With RPBE on rescaled PBEsol geometries, we obtain for the surface step with line direction [0001] on the (10-10) plane of cobalt (P6<sub>3</sub>/mmc) ((3-1-20) vicinal slab, no reconstruction, step height 1 layer, terrace width 6.1 Å, short first interlayer spacing on the terrace, lowest-energy step-edge termination (PBEsol), minimum coordination number 7 at Co) (remark: the same calculation in r2SCAN+rVV10 missed its lab check) a step formation energy per period of 487 meV and a step formation energy per length of 119.7 meV/Å.